Simulation summary

## CsLiB2C14 (P2/m)
DFT-r2SCAN results
bulk modulus B: 115 GPa

## KSrCa3Co8GaGe7 (I4mm)
r²SCAN+rVV10 results
interlayer sliding barrier: 3.07 meV/Å^2
barrier height for layer gliding (at the higher-barrier gap where there are two): 3.07 meV/Å^2

## Tl2S3 (P3m1)
DFT-r2SCAN results
theoretical density: 6.36 g/cm³
energy above the convex hull of competing phases: 127 meV/atom
cohesion energy: 2.75 eV atom⁻¹

## cobalt platinum phosphide (CoPtP) (Pmn21)
DFT-r2SCAN results
formation enthalpy: -0.45 eV atom⁻¹

## Pt3GeO8 (C2/m)
DFT-r2SCAN results
bulk modulus B: 240 GPa

## L12 MnPt3 (Pm-3m)
DFT-r2SCAN results
bulk modulus B: 229 GPa

## intermetallic ScMnCo (Imma)
DFT-r2SCAN results
net magnetization: 1.22 μ_B/atom

## HgZnSi2As4 (I-4)
DFT-HSE06 results
calculated VBM–CBM gap: 1.42 eV

## Sr3ONF (Pnma), (001) surface
HSE06, as a correction to r²SCAN results
HSE06 ionisation potential (IP) for the lowest-energy facet: 3.12 eV
E_vac − EC (HSE06): 0.20 eV

## BiHgF8 (P-1)
HSE06+D3 results
calculated lowest direct bandgap: 3.12 eV
calculated band gap with SOC: 2.96 eV
theoretical density: 5.58 g/cm³
energy above the convex hull of competing phases: 30 meV/atom

## Mg4B6O13 (I-43m)
HSEsol results
calculated VBM–CBM gap: 6.69 eV

## strontium iridium oxide (Sr9Ir5O24) (R-3c)
DFT-r2SCAN results
theoretical density: 6.74 g/cm³
energy above the convex hull of competing phases: 23 meV/atom
cohesion energy: 5.14 eV atom⁻¹

## intermetallic Mg2Be17 (R-3m), (11-20)-oriented surface
DFT-r2SCAN results
specific surface energy: 1.71 J/m^2

## Cu27Se16 (Pmm2), (011) surface
DFT-r2SCAN results
remark: perhaps lowered by a distortion
specific surface energy: 0.44 J/m^2

## barium strontium germanide (Ba3Sr4Ge13) (P3), (3-1-21)-oriented surface
DFT-r2SCAN results
specific surface energy: 0.49 J/m^2

## vanadium cobalt beryllium silicide (V3Co4Be7Si) (Fm-3m)
DFT-r2SCAN results
remark: the magnetic order is undecided
net magnetization: 0.03 μ_B/atom

## RhPt6Ge (I-42m)
DFT-r2SCAN results
net magnetization: 0.00 μ_B/atom

## MgBeSiB5 (Cmce)
DFT-r2SCAN results
net magnetization: 0.00 μ_B/atom

## intermetallic Ba4Al9 (I4/mmm)
DFT-r2SCAN results
net magnetization: 0.00 μ_B/atom

## silicon diselenide (P21/c)
r²SCAN+D4 results
bulk modulus B: 16 GPa

## ordered ReSe1.5S0.5 (P-1)
r²SCAN+rVV10 results
theoretical density: 8.71 g/cm³
energy above the convex hull of competing phases: 25 meV/atom
cohesion energy: 5.03 eV atom⁻¹

## Li2V4O11 (C2/m)
r²SCAN+U+rVV10 results
theoretical density: 2.57 g/cm³

## copper antimonide (CuSb) (P63/mmc)
DFT-r2SCAN results
formation enthalpy: 0.04 eV atom⁻¹

## thallium dysprosium sulfide (TlDyS2) (R-3m), P incorporated on the S sublattice
a hydrogen-like model (on r²SCAN's band mass) results
remark: a hydrogen-like estimate; 4f levels left out
dopant acceptor level above the VBM: 0.01 eV
ionization energy of the deepest defect level, measured from the nearer band edge: 0.01 eV

## niobium tungsten selenide (Nb3WSe8) (Cm)
r²SCAN+rVV10 results
remark: the magnetic order is undecided
net magnetization: 0.08 μ_B/atom

## Ca3Rh4Ge13 (Pm-3n), (100) surface
DFT-r2SCAN results
specific surface energy: 0.88 J/m^2

## ordered ScSe0.5S0.5 (R-3m), (10-14)-oriented surface
DFT (LDA) results
electron work function: 3.20 eV

## TiGe23N32 (P-43m), (100) surface
DFT-r2SCAN results
specific surface energy: 1.88 J/m^2

## RhAuGe2 (P-3m1)
DFT-r2SCAN results
bulk modulus B: 135 GPa

## intermetallic V3Mn4Al (Im-3m)
DFT-r2SCAN results
largest local moment: 2.95 μB
magnetization: 0.43 T
magnitude of the spin polarisation of the Fermi-level density of states: 91 %

## Ba2CeYTi2N6 (P21), neutral N vacancy defect
DFT-r2SCAN results
ΔM_tot per vacancy: 0.96 μB

## Zn2TeO5 (Cmcm), (010)-oriented surface
DFT-r2SCAN results
ionization potential (IP): 7.95 eV